Calculations on Fe5O7 in F-43m with r2SCAN+U yield a shear modulus G of 50 GPa and an E of 134 GPa. With r²SCAN, we obtain for Cd₂PI in Pna2₁, orthorhombic a shear modulus G of 11 GPa and an E of 30 GPa. Calculations on Cs₃Ag in P6₃/mcm, hexagonal with r²SCAN yield a shear modulus G of 1 GPa and an E of 3 GPa. With r2SCAN+rVV10, we obtain for NH4In8(PH4)I10 in P-4 a shear modulus G of 5.9 GPa and an E of 15.7 GPa. With r²SCAN, we obtain for MgRu2Ir3 in P-62m a shear modulus G of 133 GPa and an E of 342 GPa. With r²SCAN, we obtain for HfZr3Cu4 in P4mm a shear modulus G of 51.5 GPa and an E of 136 GPa. Calculations on stannite Cu2CdSiTe4 in I-42m with r2SCAN+rVV10 yield a shear modulus G of 24 GPa and an E of 62 GPa. With r²SCAN, we obtain for ZrV(BO₃)₂ in R3̄, rhombohedral a shear modulus G of 75 GPa and an E of 195 GPa. Calculations on InGaSe₃ in Cc, monoclinic with r2SCAN+rVV10 yield a shear modulus G of 18 GPa and an E of 47 GPa. With r2SCAN+rVV10, we obtain for ordered W₀.₅Mo₀.₅S₂ in P3̄m1, trigonal a shear modulus G of 34 GPa and an E of 85 GPa. With r2SCAN+rVV10, we obtain for Be3TeSe2 in P31 a shear modulus G of 51 GPa and an E of 125 GPa. With r2SCAN+rVV10, we obtain for MgCd7Te8 in F-43m a shear modulus G of 13 GPa and an E of 37 GPa. With r²SCAN, we obtain for LiRu₂O₄ in Fd3̄m, cubic a shear modulus G of 55 GPa and an E of 146 GPa. With r2SCAN+rVV10, we obtain for ordered In₀.₂Al₀.₈P in I4̄, tetragonal a shear modulus G of 47 GPa and an E of 120 GPa. With r²SCAN, we obtain for CaMgMn₂O₄ in Pmn2₁, orthorhombic a shear modulus G of 27 GPa and an E of 74 GPa. Calculations on KLi₂YP₂ in P3̄m1, trigonal with r2SCAN+rVV10 yield a shear modulus G of 34 GPa and an E of 80 GPa. Calculations on Y₂NiRh in Fm3̄m, cubic with PBEsol yield a shear modulus G of 38 GPa and an E of 102 GPa. With PBEsol, we obtain for MoBeSi in Fdd2 a shear modulus G of 94 GPa and an E of 244 GPa. Calculations on Cs₄Hg₃Zn₃Ge₂Se₁₂ in C2/c, monoclinic with r²SCAN yield a shear modulus G of 11 GPa and an E of 30 GPa. Calculations on Ni₂TiO₄ in Fd3̄m, cubic with r2SCAN+U yield a shear modulus G of 75 GPa and an E of 199 GPa. With r2SCAN+U, we obtain for V₂SiO₅ in P1̄, triclinic a shear modulus G of 85 GPa and an E of 217 GPa. Calculations on ZrN in P6₃/mmc, hexagonal with r²SCAN yield a shear modulus G of 159 GPa and an E of 395 GPa. As measured, ZrN (fcc, Fm-3m) has a Young's modulus of 510 GPa. As measured, ZrN (rock salt, Fm-3m) has a shear modulus of 153 GPa (average shear modulus). Calculations on U₂Cr₂C₃ in C2/m, monoclinic with PBEsol yield a shear modulus G of 160 GPa and an E of 394 GPa. With r²SCAN, we obtain for BaMgPt₂O₆ in Pnma, orthorhombic a shear modulus G of 64 GPa and an E of 167 GPa. Calculations on Mg₃NiO₄ in Pm3̄m, cubic with r2SCAN+U yield a shear modulus G of 129 GPa and an E of 310 GPa. With r2SCAN+rVV10, we obtain for Sb₃AsO₆ in P2₁, monoclinic a shear modulus G of 15 GPa and an E of 36 GPa. With r²SCAN, we obtain for layered LiNbO₂ a shear modulus G of 111 GPa and an E of 273 GPa. Calculations on Nb₂ON₂F in I4/mmm, tetragonal with r²SCAN yield a shear modulus G of 133 GPa and an E of 339 GPa. With r²SCAN, we obtain for La₂SnO₅ in Pnma, orthorhombic a shear modulus G of 52 GPa and an E of 138 GPa. With r2SCAN+rVV10, we obtain for Na3Nb3MoTe8 in P63/mmc a shear modulus G of 29 GPa and an E of 73 GPa. With r²SCAN, we obtain for NaCaNb₂O₆ in Pmn2₁, orthorhombic a shear modulus G of 93 GPa and an E of 234 GPa. Calculations on HfZr₂TiO₈ in P2₁, monoclinic with r2SCAN+rVV10 yield a shear modulus G of 90 GPa and an E of 229 GPa.